With r2SCAN, we obtain for rhombohedral CrN₄TiZr₂ (No. 160) a density of states within about 0.2 eV of the Fermi level of 0.281 states/eV per atom, a spin polarisation near the Fermi level of -23.05 % and a largest spin moment on one atom of 2.455 μB.